First-principles data

hydroxylated m-HfO₂(1̄11) (2.3 terminal OH and 2.3 μ-OH per nm²), loss peak (mostly the O-H stretch of OH bonded to Hf) in the infrared difference spectrum (after less before, reacting groups only, field normal to the surface, 20 cm-1 line width) of the step O-H* + ZrCl4 → O-ZrCl3* + HCl, cell area 1.3 nm²
functional: r²SCAN+rVV10
remark: not checked against measurements; the product may have lower forms
integrated IR intensity of a single line as high as the loss peak, per cell: 12 km/mol

amorphous In-Ga-Zn-O (In:Ga:Zn = 4:1:1), In atom (bonded to 7 O; 2.95 Å from the defect) at interstitial H (charge -1; as H on metal; nearest metals Zn at 1.6 Å, In at 1.9 Å, Ga at 2.8 Å, In at 2.9 Å and Ga at 3.0 Å)
functional: r2SCAN
remark: not checked against measurements; a learned potential made the glass; usually not the lowest form at this charge; includes a lasting rearrangement of the glass; without the cell's charged background, about 0.2 eV higher per unit of positive charge; with the core hole its sign may differ
initial-state In 1s core-level binding energy shift relative to the In average in the defect-free film: -0.12 eV
initial-state contribution to the In 1s binding energy shift, referenced to the same atom with no defect present: -0.15 eV

AlN(10-10), with one NH2 on each top Al and one H on each top N, C atom (bonded to 3 H and Al; C-Al 1.97 Å) of intact adsorbed AlMe3, coverage 1.08 per nm²
functional: HSE06 ΔSCF on r²SCAN+rVV10 geometries
remark: its lab check passed, but had no case like this
C 1s binding energy (referenced to the vacuum level of the adsorbate-free surface, calibrated to one measured line): 287.06 eV

amorphous In-Ga-Zn-O (In:Ga:Zn = 3:1:1), O atom (bonded to 1 In and 2 Ga; 3.77 Å from the defect) at interstitial H (charge -1; as a hydroxyl; nearest metals Ga at 2.5 Å, In at 2.6 Å, In at 2.7 Å, Zn at 2.8 Å and In at 2.8 Å)
functional: r2SCAN
remark: such values missed their lab check; a learned potential made the glass; it may ionize in a larger cell; metals trap two of the electrons, and in HSE06 such forms are almost never as stable as charge +1
¹⁷O quadrupolar coupling constant C_Q: 3.96 MHz
EFG asymmetry parameter η: 0.77

In₂O₃ in the amorphous state, O atom (neighbours In at 2.08 Å (which has 5 O), In at 2.16 Å (5 O), In at 2.23 Å (5 O), In at 2.24 Å (4 O); 2.61 Å from the defect) at an O vacancy (charge 0; the missing O was bonded to 4 In; nearest metals In at 1.7 Å, In at 2.0 Å, In at 2.3 Å, In at 2.7 Å and In at 3.4 Å)
functional: r²SCAN ΔSCF
remark: not checked against measurements; a learned potential made the glass
EB(O 1s) − ⟨EB(O 1s, defect-free film)⟩: 0.54 eV

O at a subsurface interstitial site of Sc-terminated ScSi(010), axes c < a < b, the most weakly bound atom of an adsorbed layer of 10.3 O atoms/nm² (6 per cell), with the others left on the surface, most stable site up to 2.15 Å deep
functional: r²SCAN+rVV10 on rescaled rev-vdW-DF2 geometries
remark: the same calculation in rev-vdW-DF2 missed its lab check on pure metals; a whole plane shifted sideways, so it may depend on the slab's size; metastable, as a structure with another adatom moved lies lower; reference state: metastable, as a structure with a displaced host atom lies lower
energy with respect to surface-adsorbed O: 0.30 eV

the gas-phase protolysis Ga(CH3)F2 + HF → GaF3 + CH4
functional: CCSD(T)//ωB97X-D3(BJ)
H(products) − H(reactants) at 298 K: -53.1 kJ mol⁻¹

2H-MoS2 (P63/mmc) with Zr on 4.17% of the Mo sites (7.7×10²⁰ cm⁻³), bulk layered crystal, periodic array of neutral dopants, at the undoped r2SCAN+rVV10 lattice, no spin-orbit coupling
functional: r²SCAN on r²SCAN+rVV10 geometries
remark: not checked against measurements; its carriers just fill a band of the ordered array, and might be free in a random alloy
energy of the conduction valley at K relative to the band edge in the undoped host: 0.064 eV
change on doping of the K conduction-band valley energy relative to EC: 0.027 eV

gaseous Mg(EtCp)F, name: (ethylcyclopentadienyl)fluoromagnesium
functional: G0W0@ωB97X-D3(BJ)//ωB97X-D3(BJ)
remark: not checked against measurements
binding energy of occupied level 8, counted from the highest, with levels of like energy grouped: 14.1 eV
binding energy of occupied level 9, counted from the highest, with levels of like energy grouped: 14.9 eV
binding energy of occupied level 10, counted from the highest, with levels of like energy grouped: 15.7 eV
binding energy of occupied level 11, counted from the highest, with levels of like energy grouped: 17.0 eV
binding energy of occupied level 12, counted from the highest, with levels of like energy grouped: 17.9 eV
binding energy of occupied level 13, counted from the highest, with levels of like energy grouped: 18.3 eV

Ni substituting for Ru at the Σ7 (321)[-111] symmetric tilt grain boundary in CsCl-type RuAl, 1.0 solute atoms per nm²
functional: r²SCAN + Landauer transport
remark: this method missed its lab check on pure metals' clean boundaries; may not be converged
excess specific resistance relative to the clean boundary: -0.17 fΩ m²
RA: 0.945 fΩ m²
R̄: 56.4 %
Landauer conductance per unit area: 0.5965 ×10¹⁵ S/m²

MgAl₂O₄ spinel (Fd3̄m), point defect Auᵢ
functional: DD-RSH-CAM
remark: a lower state may be missing; the carriers may be the host's own; a charge may not be stable; a further charge may be stable; this method missed its lab check
most positive stable charge state: 5 e

Sc in place of one Ru atom in the top plane of the stepped Ru(10-15) surface
functional: rev-vdW-DF2
h_Sc above the clean-surface top atomic plane: 0.34 Å
Sc displacement from the ideal lattice site: 0.38 Å
minimum Sc–Ru interatomic distance: 2.76 Å
QTAIM charge of Sc: 1.34 e
largest atomic displacement in the host lattice: 0.06 Å

amorphous InZnO_x (In/Zn = 2/1), O atom (bonded to 2 In and 2 Zn; 2.98 Å from the defect) at interstitial H (charge -1; as a hydroxyl; nearest metals Zn at 2.4 Å, In at 2.5 Å, Zn at 2.8 Å, Zn at 2.8 Å and Zn at 2.9 Å)
functional: HSE06 on r²SCAN geometries
remark: such values missed their lab check; a learned potential made the glass; it may ionize in a larger cell; metals trap two of the electrons, and in HSE06 such forms are almost never as stable as charge +1; includes a lasting rearrangement of the glass
¹⁷O quadrupolar coupling constant C_Q: 2.39 MHz

Si₂Cl₆* → SiCl₂SiCl₃* + Cl* step on Si-terminated NbSi₂(101̄2) at a N(CH₃)₂ precoverage of 3.3 nm⁻², surface cell area 1.53 nm²
functional: harmonic transition-state theory on RPBE//rev-vdW-DF2
remark: an adsorbed state may be short-lived; the layer rearranges into a higher form than its reference, and a lower one may exist; the search may have missed a lower arrangement of the layer; getting through the layer probably has a higher barrier; may be too fast, as any rise to the separated fragments isn't counted; the reactant is unbound in this method, so this means little
log10 of the forward rate constant in s⁻¹ at 200 °C: -2.2
log10 of the forward rate constant in s⁻¹ at 300 °C: 0.3
log10 of the forward rate constant in s⁻¹ at 400 °C: 2.1

diamond cubic Si (Fd-3m), S on Si's site next to Te on Si's site, charge +1, nearly C3v symmetry, atom: the defect's S, with 3 Si as neighbours
functional: RPBE at r²SCAN's lattice
highest local vibrational mode (LVM) frequency with only this atom allowed to move (64-site supercell, single-k-point sampling): 291 cm⁻¹

4H-SiC (P6₃mc), nearest-neighbor V_C–F_C pair, hexagonal and quasi-cubic C sites, net spin 1 μB at charge +2 and 0 μB at charge +1, metastable configuration at charge +2
functional: HISS
remark: it has rearranged away from the named sites; this method missed its lab check
(+/2+) double donor level above the valence band: 1.02 eV
(+/2+) double donor level below the conduction band: 2.67 eV

gaseous GeF4(py), name: tetrafluoro(pyridine)germanium
functional: G0W0@ωB97X-D3(BJ)//ωB97X-D3(BJ)
binding energy of occupied level 7, counted from the highest, with levels of like energy grouped: 14.6 eV
binding energy of occupied level 8, counted from the highest, with levels of like energy grouped: 14.9 eV
binding energy of occupied level 9, counted from the highest, with levels of like energy grouped: 15.0 eV
binding energy of occupied level 10, counted from the highest, with levels of like energy grouped: 15.1 eV
binding energy of occupied level 11, counted from the highest, with levels of like energy grouped: 15.8 eV
binding energy of occupied level 12, counted from the highest, with levels of like energy grouped: 16.3 eV

diamond-cubic Ge (Fd-3m), Au on Ge's site, at the measured lattice, charge -2, spin 1/2, about Cs symmetry, nucleus: Ge with 4 Ge at 2.43 to 2.46 Å, 6.12 Å from the atom with the most spin
functional: DD-PBE0 on HSE06 geometries
remark: sensitive to the k-mesh; the isotropic part lacks core polarization
isotropic component of the germanium-73 hyperfine tensor: -7.21 MHz
uniaxial part (A∥ − A_iso)/2 of the Ge-73 hyperfine tensor: -0.90 MHz

bare Ir(111), surface Ir atom (bonded to 9 Ir, and to Ge of the adsorbate; level with the adsorbate-free surface's top heavy atom) beside intact adsorbed GeCl4, coverage 0.98 per nm²
functional: r²SCAN+rVV10
remark: partly dissociated, with a bond stretched by over 18%; at best metastable, as a reacted form is lower
Ir-Ir bond length (min): 2.70 Å
length of the longest iridium–iridium bond: 2.76 Å
d(Ir–Ge_ads): 2.40 Å

Bi diffusion along the coincidence-site-lattice interface between Rh(111) and Al-terminated α-Al₂O₃(0001), 3:1 coincidence cell, rotation angle 30°, Al₂O₃ strained by -2.2% and -2.2%
functional: RPBE
remark: the same calculation in r2SCAN missed its lab check; an idealized interface; the cell's two interfaces act on each other across the thin layer
Bi–V pair migration energy along [1̄01] (Rh sites): 1.87 eV
Bi–V pair migration energy along [12̄1] (Rh sites): 1.87 eV

α-cristobalite SiO2(101) with 4.9 single silanols per nm², band of the O-H stretch of OH bonded to Hf and Si (one mode per cell) at the reacting site before the step Hf-O-H* + SiMe3(NMe2) → Hf-O-SiMe3* + HNMe2 (earlier: HfCl4 binds at O-H and loses Cl as HCl, then H2O replaces the grafted group's Cl with OH, releasing HCl (three times)), 1.6 nm² cell
functional: r²SCAN+rVV10
remark: not checked against measurements
IIR per cell (E ⊥ surface): 14 km/mol

perovskite-phase GdScO₃, (110)-oriented film under 0% biaxial strain, space group P1̄
functional: LDA
remark: not checked against measurements
strain energy relative to the unstrained cell: 24.6 meV per formula unit
mean in-plane stress (positive for tension): -0.6 GPa

α-Al2O3 (R-3c), Y on Al's site next to Zr on Al's site, charge 0, spin 1/2, about C3 symmetry, nucleus: O with 3 Al at 1.83 to 1.98 Å and 1 Zr at 2.05 Å, 2.05 Å from the atom with the most spin, mean of 3 alike
functional: HSE06
Fermi contact hyperfine coupling a_iso of ¹⁷O: -0.40 MHz
axial component of the ¹⁷O hyperfine tensor, (A∥ − A_iso)/2: -2.74 MHz
net unpaired spin inside the atomic Voronoi polyhedron: 0.031 electrons
p-orbital spin population in the atom's PAW sphere: 0.006 electrons

interstitial O near the SiO₂/Si₀.₇₅Ge₀.₂₅(001) interface, with the Si₀.₇₅Ge₀.₂₅ strained to Si, 1.0 Å into the Si0.75Ge0.25 from interface 2, bonded to 2 Si at charge 0
functional: r2SCAN
remark: one site in one model; shallow levels aren't counted
equilibrium defect charge state across the full band gap of Si₀.₇₅Ge₀.₂₅: 0.00 e

the reaction O2* → 2 O* on Rh(111) precovered with 1.3 hfac per nm², 1.57 nm² cell, hfac: hexafluoroacetylacetonate
functional: r²SCAN+rVV10//rev-vdW-DF2
remark: the same calculation in rev-vdW-DF2 missed its lab check on clean surfaces' barriers; any barrier to entering the layer is left out; the slab's lower magnetic state isn't used
energy of the activated complex relative to the reactant in the gas phase: -1.51 eV

GeS₂ in the amorphous state, one H2O molecule, at one cell's bottleneck, in a ring of 9 Ge and 9 S atoms, centred 2.72 Å from the nearest atom of the undisturbed glass, closest contact H to S 2.31 Å
functional: r²SCAN on r²SCAN+rVV10 geometries
remark: not checked against measurements; a learned potential made the glass; a lower path may be missing
energy barrier for permeation from the gas phase to the highest saddle point on the most favourable path through the glass: -0.01 eV
ETS − E_min for diffusion (TS: highest point of the easiest path through the glass, min: lowest-energy site): 0.47 eV

beta-Si3N4 (P63/m), Hf on Si's site next to a vacancy of N, charge -3, on the N site with 3 Si at 1.73 to 1.74 Å, atom: N with 2 Si at 1.65 to 1.67 Å and 1 Hf at 2.05 Å, 2.1 Å from the defect
functional: PBEsol ΔSCF on r²SCAN geometries
remark: such values missed their lab check
N 1s XPS chemical shift vs. the equivalent site in the defect-free crystal: -2.66 eV
ΔEB(N 1s) relative to the perfect-crystal N site average: -2.94 eV

Cl substituting for Sc at the coincidence interface of Al₃Sc(111) with N-terminated wurtzite AlN(0001̄), interfacial solute density of one atom per 1.16 nm², 4:13 surface cells in coincidence at 13.9°, AlN side strained by 3.2% and 3.2%
functional: r2SCAN
remark: this method missed its lab check; an idealized interface, with no sites tried inside the AlN; a lower, rearranged form isn't counted; the conductor would break within itself first; the fracture surfaces are metastable
Rice-Wang embrittlement energy per solute atom, signed negative for embrittlers and positive for cohesion enhancers, solute ending up on the Al₃Sc fracture surface: -1.32 eV
solute-induced change in the work of separation per unit area, with the solute left on the Al₃Sc fracture surface: -0.18 J/m2

bare Cu(111), Ta atom (in C8H24N4Ta; bonded to 4 N, and to Cu of the surface) of the adsorbed product of the step Ta(NMe2)5 → Ta(NMe2)4* + NMe2*, coverage 1.14 per nm²
functional: RPBE ΔSCF on r²SCAN+rVV10 geometries
remark: not checked against measurements; the product may have lower forms; less sure for a transition metal in a compound
core-level Ta 4f7/2 binding-energy shift (relative to Ta bonded to 5 N in gaseous Ta(NMe2)5, after adding the adsorbate-free surface's work function): 0.33 eV

gas-phase dissociative electron attachment e⁻ + LaH(OiPr)2 → La(OiPr)2 + H⁻
functional: PBE0-D3(BJ)//ωB97X-D3(BJ)
remark: not checked against measurements
0 K thermochemical threshold energy: 2.05 eV

F_O defect in a-Ga-Zn-O (Ga/Zn = 1/1), at an O site with original Ga–O bond lengths of 1.88, 1.88 and 1.97 Å
functional: HSE06
remark: a learned potential made the glass; not checked against measurements; one site in one model
Fermi level, counted upwards from the conduction band minimum, at which the ion takes two electrons and parts into a neutral O vacancy and a distant ion (charge +1): 0.01 eV

chlorinated rutile TiO2(110), with 2.6 terminal Cl and 2.6 bridging Cl per nm², C atom (bonded to H and 2 O) of intact adsorbed HCOOH, surface coverage 0.87 nm⁻²
functional: r²SCAN+rVV10
C–H bond length: 1.09 Å
distance from C to its nearest bonded O neighbour: 1.23 Å
longest C–O bond length: 1.28 Å
z coordinate relative to the highest non-hydrogen atom of the slab without adsorbate: 0.6 Å